Simulation summary

[DFT-r2SCAN] Cu3As (space group P63/mmc), (11-20) surface (remark: perhaps lowered by a distortion): surface energy = 0.8 J/m²
[DFT-HSE06] Na6Se7Si2 (space group C2/c): calculated band gap = 3.3 eV